First-principles data

PBE+D3 predicts that trigonal MgZnO2 (space group P3m1, trigonal) has an E − E(R3m) of -14.26 meV atom⁻¹.

GGA-PBEsol predicts that tetragonal MgAg2GeTe4 (space group I-4, tetragonal) (-1.6% (001) biaxial strain) has a V/N of 31 Å³ per atom.